Simulation summary

## bare Mo(110) versus 4H-SiC(0001), with one H on each top Si atom, initial uptake of MoO2Cl2 after the inhibitor aniline (100 Pa; a layer with a one-molecule gap in each cell wherever it stays), precursor at 10 Pa
transition-state theory on optB88-vdW//r²SCAN+rVV10 (no better than guessing on published processes) results
remark: r2SCAN+rVV10 missed its lab check on sticking probabilities; first steps on ideal surfaces, not a film's selectivity; this approach missed its lab check on selectivity; uptake on Mo(110) may be too high
log10 of the uptake rate on Mo(110) over that on H-terminated SiC (250 °C): 12.9